Computed values

Si(111), with one H on each top Si atom, after adsorbing 1.7 HCl per nm², removal of one surface atom as SiCl2(g), 1.15 nm² cell
functional: rev-vdW-DF2//r2SCAN+rVV10
remark: not checked against measurements; a rebuilt layer, which a real surface needn't reach; an upper bound
E_rem, lowest value among the sites found, any ligands sourced from the surface: 1.68 eV

Ge(110), with one H on each top Ge atom, after adsorbing 8.8 O per nm², removal of one surface atom as Ge(g), 1.36 nm² cell
functional: r2SCAN+rVV10
remark: not checked against measurements; an upper bound
E_rem, lowest value among the sites found, any ligands sourced from the surface: 5.88 eV

4H-SiC(112̄0) with 22.4 O per nm² adsorbed onto the initially bare surface, removal of one surface atom as SiO(g), 1.07 nm² cell
functional: r2SCAN+rVV10
remark: not checked against measurements; a lower structure may exist; a rebuilt layer, which a real surface needn't reach; an upper bound
E_rem, lowest value among the sites found, any ligands sourced from the surface: 7.21 eV

β-Si₃N₄(0001) bearing 6.0 OH and 6.0 NH per nm², following the adsorption of 4.0 HCl per nm², removal of one surface atom as SiCl4(g), 1.50 nm² cell
functional: rev-vdW-DF2//r2SCAN+rVV10
remark: not checked against measurements; a rebuilt layer, which a real surface needn't reach; an upper bound; the starting surface has a lower form
E_rem, lowest value among the sites found, any ligands sourced from the surface: 4.50 eV